Simulation summary

Calculations on Ti3AuB4 (space group P-6m2) with DFT-r2SCAN yield a formation energy from the elements of -0.90 eV/atom.

Calculations on MoP2 (space group C2/m) with phonons alone in PBEsol, at 300 K yield an electron MFP at room temperature of 7.7 nm.